Crystal	System	Functional	Remark	ΔE_B(Al 2p) relative to the same atom in the defect-free system [eV]
Al₂O₃/Si(001) interface	Al atom (bonded to 4 O at 1.74 to 1.84 Å; 2.8 Å from the defect's centre; 2.8 Å into the amorphous Al2O3 from the interface) at an O vacancy (charge +2; 4.3 Å into the amorphous Al2O3 from the interface) in a stack	HSE06 ΔSCF	atoms' shifts narrowly missed their lab check; one small model of the interface; includes a wider rearrangement of the stack; an unsure alignment; the frozen core made Al's shifts 12% off in test molecules	1.15